Simulation summary

When C<sub>10</sub>H<sub>8</sub>N<sub>2</sub> (space group P2<sub>1</sub>/c) is calculated with HSE06+D3(BJ) (remark: doubtful), the harmonic average of the effective mass of holes over crystal directions is 3.693 m₀.
We ran SevenNet-l3i5+D3(BJ) (machine-learned potential) on C2H2Cl4 (space group P21/c) (at 1.5 GPa) (remark: without LO-TO splitting) and found that its top zone-centre optical mode is 3136 cm⁻¹.
We ran PET-OMat-S (machine-learned potential) on PtNbMoS<sub>6</sub> (space group P3m1) (remark: doubtful: it includes the strain energy of another functional's geometry) and found that its E<sub>f</sub> is -0.61 eV/atom.
We ran r²SCAN on Mo4GaTe4Se4 (space group F-43m) (+0.75% biaxial strain in the (001) plane) and found that its net magnetization is 0.08 μ_B/atom.
We ran PBEsol+SOC on beta-Ti and found that its density of states within about 0.2 eV of the Fermi energy is 2.152 states/eV per atom and its mean Fermi speed is 3.115 10⁵ m/s.
When MgCdZn<sub>4</sub>Se<sub>6</sub> (space group P3m1) (uniaxially strained by -1.5% along [1-100]) is calculated with MS-PBEl, the harmonic average of the effective mass of holes over crystal directions is 0.424 m₀.
We ran HSE on Ge<sub>2</sub>Sn<sub>2</sub>Se<sub>3</sub>Te (space group Amm2) (remark: doubtful: it includes the strain energy of another functional's geometry) and found that its E<sub>f</sub> is -0.19 eV/atom.
When Cu<sub>2</sub>Se<sub>3</sub> (space group R-3m) (fixed Cu<sub>2</sub>Te<sub>3</sub> cell) is calculated with r2SCAN+D3(BJ), the average distance from each atom to its closest neighbor is 2.523 Å and the mean distance between the Se site and its first-shell neighbors is 2.599 Å.